Simulation summary

- Y2Ga (Pnma), (210) surface: r2SCAN+rVV10 WF 3.60 eV
- PbZrO4 (I41/a): DD-RSH-CAM with spin-orbit coupling calculated electronic band gap 3.55 eV
- 4H-gallium selenide: r2SCAN+D4 formation energy -0.68 eV/atom [lab value: GaSe (phase not stated): formation enthalpy -145 kJ/mol (single crystal, 298.15 K, combustion and synthesis calorimetry)]
- AlRhSc2 (P4/mmm): DFT-r2SCAN net spin moment 0.00 μB/atom